Calculated properties

Formula & Space group & Functional & Remark & Electron effective mass m* [m0] \\
\hline
GaAlAsSb & P3m1 & PBEsol & doubtful: the gap is so narrow that the bands may be inverted & 0.11 \\
ScSeH & P-6m2 & mTASK & - & 0.41 \\
Al4PAs2Sb & I-4 & TM & - & 0.28 \\
In2PbI3Cl3 & P1 & PBEsol & - & 0.88 \\